Simulation summary

At the PBEsol ΔSCF on r²SCAN+rVV10 geometries level, a surface Al atom (bonded to 3 O, and to Cl of the adsorbate; 1.7 Å below the adsorbate-free surface's top heavy atom) beside reacted SiMe3Cl (split into C3H9Si (on O) and Cl (on Al)) on α-Al2O3 with a hydroxylated (0001) facet carrying terminal OH at 5.1 nm⁻² and bridged OH at 5.1 nm⁻² (coverage 0.73 × 10¹⁴ cm⁻²) (remark: its lab check passed, but had no case like this; other products may be lower) shows a binding energy offset of the aluminum 2p3/2 photoemission peak from the substrate's own peak of 0.36 eV. At the HSE06 ΔSCF on r²SCAN+rVV10 geometries level, a surface Al atom (bonded to 3 N, and to I of the adsorbate; level with the adsorbate-free surface's top heavy atom) beside intact adsorbed SiH2I2 on clean AlN(10-10) (coverage 1.08 × 10¹⁴ cm⁻²) (remark: its lab check passed, but had no case like this; at best metastable, as a reacted form is lower) shows a binding energy offset of the aluminum 2p3/2 photoemission peak from the substrate's own peak of 0.46 eV.